Compound & System & Theory & Remark & Energy referenced to the polar Pca21 structure [meV per formula unit] \\
\hline
P21/c monoclinic phase of Hf$_{0.5}$Zr$_{0.5}$O$_2$ with Tb dopants at 12.5% of cation sites and charge-neutralizing O vacancies at 3.12% of sites & zero stress, one Hf$_{14}$Zr$_{14}$Tb$_4$O$_{62}$ special quasirandom structure (SQS) & r²SCAN+rVV10 & not checked against measurements & -12.4 \\
monoclinic (P21/c) ZrO2 with S on 6.25% of the anion sites & stress-free, Zr32O60S4 cell & DFT (r2SCAN) & not checked against measurements & -67.8 \\
tetragonal (P42/nmc) Hf0.5Zr0.5O2 with Ge on 3.12% of the cation sites and Ti on 3.12% of the cation sites & stress-free, one quasi-random Hf15Zr15GeTiO64 cell & HSE06 on r²SCAN+rVV10 geometries & the same calculation in r2SCAN+rVV10 missed its lab check & 17.5 \\
non-polar orthorhombic (Pbcn) Hf0.5Zr0.5O2 with Al on 12.5% of the cation sites and W on 6.25% of the cation sites & stress-free, one quasi-random Hf13Zr13Al4W2O64 cell & r²SCAN+rVV10 & not checked against measurements & -4.4 \\
Sc,V co-doped antipolar orthorhombic Pbca ZrO$_2$ with 9.38% Sc and 9.38% V on the cation sites & zero stress, one Zr$_{26}$Sc$_3$V$_3$O$_{64}$ special quasirandom structure (SQS) & DFT (r2SCAN) & not checked against measurements & 29.4 \\
antipolar orthorhombic (Pbca) Hf0.75Zr0.25O2 with Ti on 3.12% of the cation sites & stress-free, one quasi-random Hf23Zr8TiO64 cell & DFT (r2SCAN) & not checked against measurements & -13.6 \\
sodium-doped ZrO$_2$, antipolar orthorhombic phase (Pbca), 6.25% of cation sites doped, 4.69% of oxygen sites vacant as compensation & zero stress, one Zr$_{30}$Na$_2$O$_{61}$ special quasirandom structure (SQS) & DFT (r2SCAN) & not checked against measurements & -22.1 \\
(Mg, Mo) co-doped monoclinic HfO$_2$ (P21/c) with 3.12% Mg and 3.12% Mo on the cation sites & zero stress, one Hf$_{30}$MgMoO$_{64}$ special quasirandom structure (SQS) & DFT (PBEsol) & not checked against measurements & -58.2 \\
(Sc, V) co-doped monoclinic HfO$_2$ (P21/c) with 6.25% Sc and 6.25% V on the cation sites & zero stress, one Hf$_{28}$Sc$_2$V$_2$O$_{64}$ special quasirandom structure (SQS) & DFT (LDA) & not checked against measurements & -48.8 \\
ZrO$_2$:Y,Gd (P21/c monoclinic), Y on 3.12% and Gd on 3.12% of cation sites, compensating vacancies on 1.56% of O sites & zero stress, one Zr$_{30}$YGdO$_{63}$ special quasirandom structure (SQS) & DFT (PBEsol) & not checked against measurements & -41.4 \\
tetragonal (P42/nmc) Hf0.5Zr0.5O2 with Sr on 6.25% of the cation sites and Nb on 12.5% of the cation sites & stress-free, one quasi-random Hf13Zr13Nb4Sr2O64 cell & r²SCAN+rVV10 & this method missed its lab check; the tetragonal cell is distorted, and is tetragonal only on average & 11.3 \\
antipolar orthorhombic (Pbca) Hf0.5Zr0.5O2 with Al on 3.12% of the cation sites, Sc on 3.12% of the cation sites and compensating vacancies on 1.56% of the O sites & stress-free, one quasi-random Hf15Zr15AlScO63 cell & DFT (LDA) & not checked against measurements & -14.7 \\
(Ba, W) co-doped monoclinic Hf$_{0.5}$Zr$_{0.5}$O$_2$ (P21/c) with 6.25% Ba and 6.25% W on the cation sites & zero stress, one Hf$_{14}$Zr$_{14}$Ba$_2$W$_2$O$_{64}$ special quasirandom structure (SQS) & DFT (r2SCAN) & not checked against measurements & -39.6 \\
Ba,Ta co-doped antipolar orthorhombic Pbca ZrO$_2$ with 6.25% Ba and 12.5% Ta on the cation sites & zero stress, one Zr$_{26}$Ta$_4$Ba$_2$O$_{64}$ special quasirandom structure (SQS) & DFT (PBEsol) & not checked against measurements & -12.5 \\
Sr,Nb co-doped antipolar orthorhombic Pbca ZrO$_2$ with 3.12% Sr and 6.25% Nb on the cation sites & zero stress, one Zr$_{29}$Nb$_2$SrO$_{64}$ special quasirandom structure (SQS) & HSE06 on r²SCAN+rVV10 geometries & not checked against measurements & -7.6 \\
strontium-doped tetragonal Hf$_{0.25}$Zr$_{0.75}$O$_2$ (space group P42/nmc) with Sr on 6.25% of its cation sites and compensating vacancies on 3.12% of its O sites & zero stress, one Zr$_{23}$Hf$_7$Sr$_2$O$_{62}$ special quasirandom structure (SQS) & HSE06 on r²SCAN+rVV10 geometries & the same calculation in r2SCAN+rVV10 missed its lab check; the tetragonal cell is distorted, and is tetragonal only on average; nearer to cubic than to tetragonal & -27.3 \\